C14 Al2Zr; r²SCAN; density: 4.58 g/cm³; energy above competing phases: -57 meV/atom; cohesive energy: 4.90 eV/atom; states at Fermi level: 0.32 per eV per atom; vs experiment: density 4.561 g/cm³ (X-ray density)
MnRbAs in P4/nmm; r²SCAN; calculated least direct gap: 1.17 eV